Computed values

rearranged form of bare monoclinic HfO2(001), then modified (O replaced by S: 0.9 per nm²), recoil ejection of S from the surface, kick along the outward normal to the S atom, which has 3 S-Hf bonds to the surface and is outermost, 1.06 nm² cell at 0 K, one trajectory after a recoil of 8.566 eV | r2SCAN molecular dynamics | rise in potential energy 93.75 fs into the simulation 7.56 eV